DFT results

C6H6 on Mo(111) by RPBE//rev-vdW-DF2 (remark: the same calculation in rev-vdW-DF2 missed its lab check on binding energies) -> Gibbs free energy change on adsorption (harmonic) at 200 °C and 10 Pa 0.71 eV, Gibbs free energy change on adsorption (harmonic) at 300 °C and 10 Pa 0.96 eV, Gibbs free energy change on adsorption (harmonic) at 400 °C and 10 Pa 1.21 eV